* trigonal Cu₂KPS₄ (P3₂21, No. 154): HSE06 volume 20.3 Å³/atom
* rhombohedral Mg₃Li₄O₅ (R3̄m, No. 166): r2SCAN density 2.93 g/cm³, energy above competing phases 27 meV/atom, cohesive energy 4.59 eV/atom
* hexagonal PtBa₂Se (P6₃/mmc, No. 194): r2SCAN+rVV10 density 6.70 g/cm³, energy above competing phases 88 meV/atom, cohesive energy 4.84 eV/atom
* Na3(CO3)F (R-3c), (0001) surface: band alignment in G0W0 (on r2SCAN's bands) (remark: about 1.5 eV less on a face of like energy) ionisation energy by G0W0 at the most stable face 8.07 eV, electron affinity by G0W0 at the most stable face -0.64 eV
* rhombohedral Ag₃K₂Cs₇As₂I₆ (R3̄m, No. 166): r2SCAN+rVV10 formation energy -1.25 eV/atom
* WSb11As12Te36 (Pm): r2SCAN+rVV10 shear modulus 17 GPa, Young's modulus 42 GPa
* monoclinic CoZnP₂S₆ (P2₁, No. 4): r2SCAN+rVV10 magnetic moment 0.00 μB/atom
* rhombohedral W₂ZrHf₂C₅ (R3̄m, No. 166): r2SCAN magnetic moment 0.00 μB/atom
* tetragonal AlScCa (I4/mmm, No. 139): r2SCAN (remark: the magnetic order is undecided) magnetic moment 0.00 μB/atom
* orthorhombic Ni₂TaTe₂ (Pnma, No. 62): r2SCAN shear modulus 19 GPa, Young's modulus 48 GPa
* (001)-oriented tetragonal Al₅Be₁₀Au₁₆Cu₄Ir₁₀ surface (I4/m, No. 87), slab: large: r2SCAN adsorption energy of H by r2SCAN 0.00 eV, adsorption energy of O by r2SCAN 1.75 eV, adsorption energy of H less that of O by r2SCAN -1.75 eV
* monoclinic HgBiO₂Cl (C2/m, No. 12): r2SCAN+D4 formation energy -1.02 eV/atom
* LiNdCl4 (I41/a): HSE06 (remark: 4f levels left out) calculated band gap 5.96 eV
* triclinic FeK₈Sb₇S₁₆ (P1̄, No. 2): r2SCAN+rVV10 formation energy -0.87 eV/atom
* orthorhombic Zr₂Cr₂SiO₁₂ (Pbcn, No. 60): r2SCAN calculated band gap 2.15 eV
* LaInTe (P4/nmm): r2SCAN+rVV10 volume 30.7 Å³/atom